Simulation summary

Stillinger-Weber (force field) predicts that ordered Cd0.2Hg0.4Zn0.4S in I-4m2 has a shear modulus (VRH average) of 25.02 GPa, a Young's modulus (Voigt–Reuss–Hill average) of 67.38 GPa, a C11 of 124.5 GPa, a C12 of 45.08 GPa, a C13 of 55.56 GPa and a C33 of 98.49 GPa.